Crystal	Symmetry	Case	Method	Remark	Result
monoclinic HfO2	P21/c	vacancy of Hf, charge -3, spin 1/2, about C1 symmetry, nucleus: Hf with 7 O at 2.05 to 2.25 Å, 4.05 Å from the atom with the most spin	DFT-HSE06	this charge is never the stable one; the isotropic part lacks core polarization	isotropic ¹⁷⁷Hf hyperfine coupling a 11.6 MHz; axial ¹⁷⁷Hf hyperfine coupling b (A∥ = a + 2b) 2.45 MHz
Ru(C2H5)_ads on ruthenium (0001)	-	-	r2SCAN+rVV10//rev-vdW-DF2	the same calculation in rev-vdW-DF2 missed its lab check	formation energy (against Ru(s), CH4(g) and H2(g)) 2.02 eV
amorphous Si3N4 with 4.3 NH2 and 4.3 NH per nm², carrying the product of N-H* + Ru(C6H6)(chd) → N-Ru(C6H6)(chd·H)*	-	reaction Ru(C6H6)(chd·H)* + H2 → Ru(chd·H)(H2)* + C6H6 (with the co-reactant's H-H bond parted), surface cell area 1.16 nm², p = 10 Pa	transition-state theory on HSE06-D3(BJ)//r2SCAN+rVV10	not checked against measurements; its edge-sharing tetrahedra may be unusually reactive; one patch of a glass that a learned potential made; the precursor's own reaction is doubtful; the slab has a lower form	Arrhenius activation energy of desorption of the gaseous product (250 °C) 0.90 eV; log10 of the rate constant of desorption of the gaseous product in s⁻¹ (250 °C) 7.7
reaction Si(CH3)2(N(C(CH3)(NCH(CH3)2))(CH(CH3)2))* → iPr-amd* + Si(CH3)2* on Cu(111)	-	iPr-amd: N,N'-diisopropylacetamidinate	RPBE//rev-vdW-DF2	not checked against measurements	reaction energy (each species adsorbed separately) 0.14 eV
clean Si-Co-Si trilayer-terminated CoSi2(111)	-	surface Co atom (bonded to 7 Si, and to Al of the adsorbate; 0.6 Å below the adsorbate-free surface's top heavy atom) beside reacted AlMe2Cl (split into CH3AlCl (on Co and Si) and CH3 (on Si)), adsorbed at an areal density of 0.91/nm²	r2SCAN+rVV10	other products may be lower	shortest bond length Co-Si 2.26 Å; longest bond length Co-Si 2.34 Å; bond length Co-Al (to the adsorbate) 2.34 Å
HI adsorbed on bare Si(100), with buckled dimers (p(2×2))	-	coverage 0.85 per nm², reacted: split into I (on Si) and H (on Si), 1 I-H bond opened	rev-vdW-DF2//r2SCAN+rVV10	the same calculation in r2SCAN+rVV10 missed its lab check; other products may be lower	reactive adsorption energy from the gas (negative if exothermic) -2.78 eV
bulk fcc Au	-	lattice relaxed to vanishing stress	r2SCAN+rVV10	not checked against measurements	lattice constant a 4.112 Å
zinc-blende BP	-	Ti at the B position	DD-RSH-CAM	a further charge may be stable; this method missed its lab check	highest stable charge 1 e; lowest stable charge 0.00 e
2-atom Cu cluster on Ge(100)-(2×1):H with one H on each dimer atom	-	best structure from the search, no reaction with the substrate	rev-vdW-DF2	the same calculation in r2SCAN+rVV10 missed its lab check; rests on an intact structure that is metastable against reacting with the surface	energy per atom relative to the bulk metal 1.48 eV; binding energy per atom against free atoms (positive if bound) 2.11 eV
MgCl2(s)	R-3m	etch reaction MgCl2(s) + HCOOH(g) → MgCl(HCOO)(g) + HCl(g)	rev-vdW-DF2//r2SCAN+rVV10	only r2SCAN+rVV10 has a lab check's verdict	overall reaction energy per atom removed 2.19 eV
fluorinated α-Al2O3(0001) with 15.3 F/nm²	-	ligand transfer F* + SiCl4 → Cl* + SiFCl3, which hands Cl to a top Al atom (originally bonded to 3 O and 3 F; already with 1 Cl in place of as many F), simulation cell with a 1.37 nm² cross-section parallel to the surface	HSE06-D3(BJ)//r2SCAN+rVV10	not checked against measurements	adsorption energy before reaction (negative if bound) -0.45 eV; reaction energy (from the separated reactants to the separated products, in the surface's lowest form found) 0.68 eV
CpH adsorbed on Mo/Si-terminated tetragonal MoSi2(110)	-	-	optB88-vdW//rev-vdW-DF2	the same calculation in rev-vdW-DF2 missed its lab check	adsorption energy (negative if bound) -1.69 eV; formation energy (against CH4(g) and H2(g)) 4.28 eV